Calculated properties

Crystal	Space group	Case	Method	Result
ThSnBr6	P-6	In on Sn's site	r²SCAN+rVV10, against HSE06's band edges	donor ionization energy ΔED from the conduction band edge 2.17 eV; acceptor CTL w.r.t. VBM 1.35 eV; energy separation between the deepest defect level and the nearest band edge 1.35 eV
NiAs-type MgSe	P63/mmc	-	r²SCAN+rVV10	net magnetization 0.00 μB/atom
Pd3SnH	Pm-3m	(221) surface	r²SCAN+rVV10	surface energy γ 1.24 J/m²
(310)-oriented Ni₂MgPr₂ surface	P4/mbm, No. 127	nonmagnetic calculation	r2SCAN	WF 3.16 eV
ZrSBr	Pmmn, No. 59	-	rev-vdW-DF2	mass per unit volume 4.67 g/cm^3; formation energy ΔEcp relative to the most competing phases -2 meV per atom; DOS at EF 0.39 per eV per atom
Si: silicon with 1 B, 1 P and 1 H added, and 1 Si removed, in charge state +1, structure 32f11f	-	-	PBEsol	ΔE vs. initial structure -0.79 eV
MgHF	Pmn21	-	r²SCAN+rVV10	mass per unit volume 2.35 g/cm^3; formation energy ΔEcp relative to the most competing phases 21 meV per atom; atomisation energy per atom 3.73 eV per atom
KNaMg2Cl6	R3	-	r²SCAN+rVV10	atomic volume 22.9 Å3/atom
BiICl₂	C2, No. 5	-	vdW-DF3-opt2	net magnetization 0.00 μB/atom
(001)-oriented CuY₂O₂Cl₃ surface	P2₁/m, No. 11	terminated at a different atomic plane	r²SCAN+rVV10	surface energy γ 0.30 J/m²
sodium tantalate	R-3, No. 148	-	r2SCAN	electron self-trapping energy 0.86 eV; energy of the self-trapped electron level below the conduction band edge 2.20 eV; E_CBM − E_level for an electron self-trapped on tantalum 2.20 eV
Y₂PoO₂	C2/c, No. 15	-	HSE06	net magnetization 0.00 μB/atom
double perovskite ErBa₂SbO₆	-	-	r2SCAN	E_f -2.98 eV per atom
BaLuPt	P4/nmm	-	PBEsol, harmonic	lowest non-acoustic phonon frequency at Γ using the PBEsol functional (negative values denote imaginary modes) 27 1/cm; ω_max(Γ) (PBEsol, no NAC) 136 1/cm; minimum phonon wavenumber over wave vectors that double the unit cell (DFT-PBEsol, negative when imaginary) -10 1/cm; GGA-PBEsol frequency of the leading phonon instability (negative, 0 if absent) -10 1/cm; maximum phonon frequency (PBEsol) 145 1/cm
La₂BaO₂F₄	P4/nmm, No. 129	-	DD-r²SCANH with spin-orbit coupling	calculated energy band gap 7.44 eV
(201)-oriented CoDySi surface	Pnma, No. 62	-	r2SCAN	WF 3.66 eV